Formula  System  Method  Remark  Wavenumber of the lowest of three localised chlorine modes in a rigid host [cm^-1]  ν_2 of Cl (fixed host, ν_1 ≤ ν_2 ≤ ν_3) [cm^-1]  Vibration frequency of the stiffest of the three chlorine modes in a static host [cm^-1]
added chlorine atom in amorphous Ta4N5  in one cell, at the highest saddle of the easiest endless path, with nearby atoms Ta 2.47, N 2.53, N 2.55, Ta 2.55, N 2.58, Ta 2.60, Ta 2.78, N 2.81, Ta 2.81, Ta 2.96 Å away  r2SCAN  a learned potential made the glass; no mode is imaginary here, as the unstable one also moves the host  164  318  347
added chlorine atom in amorphous Ru50Ta50  in one cell, at the most stable site, with nearby atoms Ta 2.48, Ru 2.49, Ta 2.49, Ta 2.51, Ta 2.59 Å away  r2SCAN  a learned potential made the glass  191  280  311